Computed values

## MgGeO3 ilmenite, Te replacing Mg, 1/8 substitution
HSE06 hybrid DFT results
length of lattice vector a: 5.001 angstrom
lattice parameter c: 13.99 angstrom
mean distance between the dopant and its 6 nearest neighbours: 2.512 angstrom
relative change in mean atomic volume: 4.463 %

## NiC4N6 (P42/mnm), Ga substituting for C, 1 in 16
r2SCAN meta-GGA results
length of lattice vector a: 6.641 angstrom
lattice parameter c: 7.377 angstrom
mean distance between the dopant and its 2 nearest neighbours: 1.785 angstrom
relative change in mean atomic volume: 0.618 %

## Si2CGe (Pmc2_1)
r2SCAN meta-GGA results
length of lattice vector a: 3.454 angstrom
unit cell dimension b: 6.090 angstrom
lattice parameter c: 11.43 angstrom

## ZnGaInO4 (Cmcm), H replacing O (3-fold site), dopant: H, 12.5%
r2SCAN meta-GGA results
length of lattice vector a: 5.818 angstrom
unit cell dimension b: 9.185 angstrom
lattice parameter c: 6.423 angstrom
mean distance between the dopant and its 3 nearest neighbours: 2.074 angstrom
relative change in mean atomic volume: 2.933 %

## Al6Cu2RuW (C2), Au replacing Cu (14-fold site), 1/6 substitution
r2SCAN meta-GGA results
length of lattice vector a: 4.313 angstrom
unit cell dimension b: 15.08 angstrom
lattice parameter c: 4.346 angstrom
mean distance between the dopant and its 14 nearest neighbours: 2.874 angstrom
relative change in mean atomic volume: 1.060 %

## Cd7S6Se (P1), Hg replacing Cd (site 4 of 7), 1/14 substitution
r2SCAN meta-GGA results
length of lattice vector a: 4.185 angstrom
unit cell dimension b: 9.351 angstrom
lattice parameter c: 10.25 angstrom
mean distance between the dopant and its 4 nearest neighbours: 2.573 angstrom
relative change in mean atomic volume: 0.193 %

## Pd6HfSc (P4/mmm), Cd replacing Pd (next to 4 Hf and 8 Pd), 1/24 substitution
r2SCAN meta-GGA results
length of lattice vector a: 4.017 angstrom
lattice parameter c: 7.862 angstrom
mean distance between the dopant and its 12 nearest neighbours: 2.842 angstrom
relative change in mean atomic volume: 0.909 %

## A15 IrNb3, Sb replacing Ir, dopant: Sb, 25%
r2SCAN meta-GGA results
length of lattice vector a: 5.183 angstrom
mean distance between the dopant and its 12 nearest neighbours: 2.936 angstrom
relative change in mean atomic volume: 1.915 %

## ZrSrAs2O8 (C2/m), Ge replacing As, 1/6 substitution
HSE06 hybrid DFT results
length of lattice vector a: 8.695 angstrom
unit cell dimension b: 5.609 angstrom
lattice parameter c: 7.534 angstrom
mean distance between the dopant and its 4 nearest neighbours: 1.750 angstrom
relative change in mean atomic volume: 0.421 %

## GdTlS2 (R-3m), P substituting for S, 7.14% P
DFT (PBEsol) results
length of lattice vector a: 4.014 angstrom
lattice parameter c: 21.86 angstrom
mean distance between the dopant and its 3 nearest neighbours: 2.818 angstrom
relative change in mean atomic volume: -0.539 %

## HgI2Cl (P1), Te replacing I (site 3 of 4), 1/16 substitution
r2SCAN+D3(BJ) results
length of lattice vector a: 6.861 angstrom
unit cell dimension b: 7.084 angstrom
lattice parameter c: 7.581 angstrom
mean nearest-neighbor distance dNN of the dopant site: 2.624 angstrom
relative change in mean atomic volume: -1.050 %

## Li3Ag2Au4 (C2/m)
r2SCAN meta-GGA results
length of lattice vector a: 12.06 angstrom
unit cell dimension b: 4.000 angstrom
lattice parameter c: 6.401 angstrom
ρ: 11.61 g/cm3
mean nearest-neighbour distance: 2.781 angstrom
conventional unit-cell parameter β: 108.4 deg

## TiHf3C2S2 (P3m1), N replacing C (next to 3 Hf and 3 Ti), 1/8 substitution
r2SCAN meta-GGA results
length of lattice vector a: 3.343 angstrom
lattice parameter c: 11.78 angstrom
mean distance between the dopant and its 6 nearest neighbours: 2.238 angstrom
relative change in mean atomic volume: -0.404 %

## InPdTi, thin film exposing the (10-10) face, thickness t ≈ 8 Å
DFT (PBEsol) results
length of lattice vector a: 4.613 angstrom
unit cell dimension b: 5.482 angstrom
mean nearest-neighbour distance: 2.647 angstrom
thickness t measured between outermost atomic centres: 6.976 angstrom

## In8P5As3 (Cm), Ga replacing In (site 4 of 6), dopant: Ga, 12.5%
HSE06 hybrid DFT results
length of lattice vector a: 11.82 angstrom
unit cell dimension b: 8.370 angstrom
lattice parameter c: 10.26 angstrom
mean distance between the dopant and its 4 nearest neighbours: 2.411 angstrom
relative change in mean atomic volume: -2.862 %

## Al3Ga5Sb8 (Pm), B replacing Al (site 2 of 2), 1/6 substitution
r2SCAN meta-GGA results
length of lattice vector a: 7.459 angstrom
unit cell dimension b: 8.609 angstrom
lattice parameter c: 7.466 angstrom
mean distance between the dopant and its 4 nearest neighbours: 2.369 angstrom
relative change in mean atomic volume: -2.800 %

## Eu2O2S (P-3m1)
DFT (PBEsol) results
length of lattice vector a: 3.840 angstrom
lattice parameter c: 6.638 angstrom
ρ: 7.210 g/cm3
mean nearest-neighbour distance: 2.413 angstrom
separation of the closest pair of atoms: 2.293 angstrom
experiment: a = 3.87, c = 6.68 Å (hexagonal), density = 7.04 g/cm³ (hexagonal)

## Ag3Cs3P2 (R-3m)
r2SCAN meta-GGA results
length of lattice vector a: 6.394 angstrom
lattice parameter c: 21.60 angstrom

## Hf4In2ScN7 (C2/m)
r2SCAN meta-GGA results
length of lattice vector a: 14.08 angstrom
unit cell dimension b: 3.216 angstrom
lattice parameter c: 7.936 angstrom

## CoRu3Ca2B4 (P-4m2), Pd replacing Ru (site 3 of 3), 1/12 substitution
r2SCAN meta-GGA results
length of lattice vector a: 3.881 angstrom
lattice parameter c: 9.818 angstrom
mean distance between the dopant and its 4 nearest neighbours: 2.140 angstrom
relative change in mean atomic volume: -0.278 %

## RuRh3Co2Al6 (P4/mmm)
r2SCAN meta-GGA results
length of lattice vector a: 2.944 angstrom
lattice parameter c: 17.49 angstrom

## W4Sn2TeS7Se4 (P1), close pair
r2SCAN+rVV10 results
length of lattice vector a: 9.199 angstrom
unit cell dimension b: 9.402 angstrom
lattice parameter c: 9.624 angstrom
closest separation of the Te atom pair: 3.415 angstrom

## Ir2SrAs2 (I4/mmm)
r2SCAN meta-GGA results
length of lattice vector a: 4.054 angstrom
lattice parameter c: 12.27 angstrom
ρ: 10.24 g/cm3
mean nearest-neighbour distance: 2.632 angstrom
separation of the closest pair of atoms: 2.460 angstrom

## NaP3O8 (C2/m)
HSE06 hybrid DFT results
length of lattice vector a: 7.579 angstrom
unit cell dimension b: 4.838 angstrom
lattice parameter c: 7.495 angstrom
ρ: 2.947 g/cm3
mean nearest-neighbour distance: 1.600 angstrom
mean bond length at the Na site for 2-fold coordination: 2.374 angstrom

## NaSeAsS (Cc), Rb replacing Na, 1/8 substitution
r2SCAN meta-GGA results
length of lattice vector a: 13.16 angstrom
unit cell dimension b: 5.891 angstrom
lattice parameter c: 5.828 angstrom
mean distance between the dopant and its 6 nearest neighbours: 3.246 angstrom
relative change in mean atomic volume: 4.987 %

## Ba2ScBiO6 (R-3)
DFT (PBEsol) results
length of lattice vector a: 5.912 angstrom
lattice parameter c: 14.44 angstrom
ρ: 7.122 g/cm3
mean nearest-neighbour distance: 2.231 angstrom
mean bond length at the Ba site for 12-fold coordination: 2.955 angstrom

## Al2MgO4 spinel
r2SCAN meta-GGA results
length of lattice vector a: 8.084 angstrom
experiment: a = 8.085 Å (spinel)

## Co3Si (P63/mmc), Sb substituting for Co, 1 in 18
r2SCAN meta-GGA results
length of lattice vector a: 4.969 angstrom
lattice parameter c: 3.979 angstrom
mean distance between the dopant and its 12 nearest neighbours: 2.556 angstrom
relative change in mean atomic volume: 4.544 %

## YInSe2 (R-3m), Sn substituting for Y, 1 in 7
r2SCAN meta-GGA results
length of lattice vector a: 4.164 angstrom
lattice parameter c: 22.61 angstrom
mean distance between the dopant and its 6 nearest neighbours: 2.979 angstrom
relative change in mean atomic volume: -1.071 %

## Sn2Ni4YLa (P-6m2)
DFT (PBEsol) results
length of lattice vector a: 4.343 angstrom
lattice parameter c: 8.866 angstrom

## YbBa2B2O6Cl (P2_1/m)
r2SCAN meta-GGA results
length of lattice vector a: 6.415 angstrom
unit cell dimension b: 5.288 angstrom
lattice parameter c: 11.24 angstrom

## PtAl8 (I4/mmm)
r2SCAN meta-GGA results
length of lattice vector a: 8.406 angstrom
lattice parameter c: 3.947 angstrom